Calculated properties

Within r2SCAN molecular dynamics, the recoil ejection of H2O from the surface of α-cristobalite SiO2(101) with 4.9 F per nm², further modified by adding HF (1.2 per nm²) (H2O with no covalent bonds to the surface and its O 0.46 Å below the highest atom, kicked as a whole along the outward normal with 0.2623 eV, 1.63 nm² cell, 0 K, single trajectory) (remark: may be off, as the trajectory didn't conserve energy well) is found to have a Δz(H2O, t = 31.3 fs) of 0.52 angstrom, a Δz(H2O, t = 62.8 fs) of 1.01 angstrom, a Δz(H2O, t = 97.3 fs) of 1.51 angstrom, a Δz(H2O, t = 133.3 fs) of 2.02 angstrom and a Δz(H2O, t = 169.3 fs) of 2.51 angstrom.